Computed values

formula & method & remark & adatom binding energy relative to the free atom (negative = bound) [eV] \\
\hline
single V adatom on the Pt(100) surface & DFT-PBEsol & the same calculation in r2SCAN+rVV10 missed its lab check on metal adatoms; functionals disagree on its spin & -6.977 \\